When Fm-3m Al(111)/R-3m LiPb(01-12) is calculated with r2SCAN+rVV10, the work of separation is 1.26 J/m², the shortest distance across is 2.94 Å and the contact potential is 0.292 eV.

When trigonal C6Pb2Ta7 [P-3m1, no. 164] is calculated with DFT-r2SCAN, the net moment is 0.0 μB/atom.

We ran a dielectric-dependent hybrid+SOC on SrTiO3/SrGeO3 on La0.5Y0.5GaO3(001) (remark: this method failed a lab check: barrier for electrons) and found that its electron barrier from the first layer into the second is -1.31 eV.

We ran r2SCAN+rVV10 with HSE06 band edges on the Sc2Si2O7(111)/Mo(110) interface and found that its electron barrier is 2.03 eV.

We ran r2SCAN+rVV10 with HSE06 band edges on P42/mnm SnO2(110) on F-43m GaP(110) and found that its valence offset (film less substrate) is -2.51 eV and its conduction offset (film less substrate) is -1.87 eV.

We ran DFT-HSE06 on tetragonal Al3InN4 [I-42m, no. 121] and found that its calculated band gap is 3.8 eV.

When I4/mmm In(101)/Fm-3m CaS(100) is calculated with r2SCAN+rVV10 (remark: this method failed a lab check: work of separation), the work of separation is 0.496 J/m².

We ran DFT-r2SCAN on tetragonal Al2SiZr [I-4m2, no. 119] and found that its bulk modulus is 117 GPa.

When rhombohedral AlBr3Hg3Te3 [R3, no. 146] is calculated with derived from HSE06 and from an estimate of the branch point (r2SCAN+rVV10), the shifted height of the branch point above the conduction-band bottom is -0.88 eV.

When Fm-3m CaF2(111) on Pmc21 ScAlN2(010) [wurtzite (10-10)] is calculated with r2SCAN+rVV10, the work of separation is 1.10 J/m², the shortest distance across is 2.14 Å and the interface dipole is 0.192 eV.

When the Fm-3m NaCl(100)/I-42d ZnCN2(100) interface, lattice match 2 is calculated with r2SCAN+rVV10 with HSE06 band edges, the valence offset (film less substrate) is -1.22 eV and the conduction offset (film less substrate) is 0.547 eV.

When P-3m1 Co2AlSi2(01-11)/Fm-3m MgO(100) is calculated with r2SCAN+rVV10, the shortest distance across is 1.84 Å and the interface dipole is 2.47 eV.

We ran DFT-r2SCAN on trigonal C5Ta6 [P3_112, no. 151] and found that its net moment is 0.0 μB/atom.

We ran r2SCAN+rVV10 with HSE06 band edges on the P6_3/mmc Ru(10-10)/P6_3/mmc BN(0001) contact (remark: this method failed a lab check: a barrier's change between two metals on one substrate) and found that its electron barrier is 2.33 eV and its hole barrier is 3.19 eV.

We ran DFT-r2SCAN on orthorhombic C9CoKNi2Y4 [Pmn2_1, no. 31] (remark: the crystal is unstable) and found that its energy given off on taking up solid Mg is 0.05 eV per Mg atom.

When Fm-3m Yb(111)/P6_3/mmc Hf2S(10-10), lattice match 2 is calculated with r2SCAN+rVV10, the work of separation is 1.84 J/m², the shortest distance across is 2.72 Å and the contact potential is -1.51 eV.